First-principles data

- NbCo4Al (space group F-43m), Ge substituting for Al, 1 in 4: MS0 (remark: doubtful: it includes the strain energy of another functional's geometry) substitutional energy 1.15 eV
- cubic Ti$_3$Sn (space group Pm-3m), In$_\text{Sn}$ defect, substitution level 1/8: MACE-MPA-0 (machine-learned potential) substitutional energy 0.66 eV
- La2Pd4Ga3Al (space group C222), Ni substituting for Pd (site 1 of 3), 1 in 12: r2SCAN meta-GGA substitutional energy 0.81 eV
- monoclinic P$_2$WO$_8$ (space group C2/m), As$_\text{P}$ defect (site 2 of 2), substitution level 1/8: DFT-LDA (remark: doubtful: it includes the strain energy of another functional's geometry) substitutional energy 4.33 eV
- monoclinic La$_2$YSnN (space group P2/m), Zr$_\text{Y}$ defect, substitution level 1/6: r2SCAN meta-GGA substitutional energy 0.76 eV
- Ti3Pt (space group Pm-3n), Y substituting for Pt, 1 in 8: DFT (PBEsol) substitutional energy 4.59 eV
- hexagonal Zr$_2$TiC (space group P-6m2), N$_\text{C}$ defect, substitution level 1/8: DFT (PBEsol) substitutional energy -2.11 eV
- tetragonal SrTiO$_3$ (space group I4/mcm), Y$_\text{Sr}$ defect, substitution level 1/8: r2SCAN meta-GGA substitutional energy -0.39 eV
- tetragonal MgAg$_2$GeO$_4$ (space group I-4), Ga$_\text{Mg}$ defect, substitution level 1/4: r2SCAN+D3(BJ)-ATM (remark: doubtful: it includes the strain energy of another functional's geometry) substitutional energy 2.01 eV
- Cd2SnO4 (space group Pbam), Zr substituting for Cd, 1 in 8: HSE06 hybrid DFT (remark: doubtful: it includes the strain energy of another functional's geometry) substitutional energy -3.59 eV
- trigonal Ta$_2$Ru (space group P-3m1), Pt$_\text{Ru}$ defect, substitution level 1/12: BEEF-vdW substitutional energy 0.42 eV
- monoclinic Sr$_2$Ca$_3$LaTe$_6$ (space group C2/m), Ba$_\text{Sr}$ defect, substitution level 1/6: r2SCAN meta-GGA substitutional energy 0.00 eV
- orthorhombic Ba$_5$Au$_2$Ga (space group Fmmm), Li$_\text{Au}$ defect, substitution level 1/8: r2SCAN meta-GGA (remark: doubtful: it includes the strain energy of another functional's geometry) substitutional energy 1.87 eV
- hexagonal InGaO$_3$, Na$_\text{In}$ defect, substitution level 1/6: HSE06 hybrid DFT (remark: doubtful: it includes the strain energy of another functional's geometry) substitutional energy 5.62 eV
- CuAl2-type Ta$_2$Ni (space group I4/mcm), Pd$_\text{Ni}$ defect, substitution level 1/8: r2SCAN meta-GGA substitutional energy 0.50 eV
- tetragonal In$_4$AlPAs$_4$ (space group I-4m2), Sn$_\text{In}$ defect (next to 2 As and 2 P), substitution level 1/12: AM05 (remark: doubtful: it includes the strain energy of another functional's geometry) substitutional energy 0.98 eV